DFT results

LuNiGe2 (Immm), (105) surface; RPBE (remark: on (105), S next to Lu, H to Ge and Lu); RPBE energy barrier for H2S dissociation from the molecularly adsorbed state 0.25 eV; RPBE transition-state energy for H2S dissociation -0.134 eV; dissociative chemisorption energy of H2S with fragments on neighbouring sites at the RPBE level -0.57 eV